Calculated properties

1. one Ni atom on free-standing monolayer 1H-MoS2 with one Mo vacancy, where it lands, in a periodic sheet of 80 atoms: r²SCAN+rVV10 energy of the highest occupied state referenced to the atom-side vacuum level -5.73 eV, ε_LUMO relative to E_vac on the atom's side -5.14 eV